r²SCAN predicts that the Mn-Ni-Ga compound Mn3Ni9Ga4 in Pm-3m has a density of 8.56 g/cc, an E_compound − E_competing phases of 23 meV atom⁻¹, a cohesive energy Ec of 4.27 eV atom⁻¹ and a density of states at the Fermi energy of 0.61 per eV per atom. r²SCAN predicts that Hf4CO in P21/c has a mean atomic volume of 15.7 Å³/atom.